r2SCAN run on Ti8Pd3Ag (P4/mmm) finished: atomic volume = 16.3 Å3/atom
HSE06 run on Pd2ScO4 (I41/a, no. 88) finished: calculated energy gap = 0.00 eV